SrAlGeN3 [P21, #4]; HSE06 hybrid DFT; calculated smallest valence-to-conduction band separation at the same k-point: 4.20 eV; calculated Eg (with SOC): 4.19 eV
Ca(BF4)2 [I41/acd, #142]; HSE06 hybrid DFT; calculated smallest valence-to-conduction band separation at the same k-point: 10.48 eV